Simulation summary

Formula  Symmetry  Case  Theory  Remark  Result
SiTa₂Te₂  -  ultrathin sheet  PBE+rVV10L  -  electron work function 4.5 eV
CoRu₂  P3̄m1  -  PBEsol  -  DOS near EF (about ±0.2 eV) 1.365 states/eV per atom; mean Fermi speed 3.908 10⁵ m/s; spin polarisation in the vicinity of the Fermi level 1.48 %; max. atomic spin moment ms 0.934 μ_B; direction-averaged Drude plasma frequency 7.940 eV; Drude plasma frequency for light polarized in the basal plane 8.413 eV
C₂NbSi  P4̄m2  -  SevenNet-l3i5 (machine-learned potential)  without LO-TO splitting  top zone-centre optical mode 743 cm-1
GaN₆Sc₄Y  Cmmm  biaxially strained by +0.8% in the (010) plane  r²SCAN  -  cell volume per atom 12 Å³/atom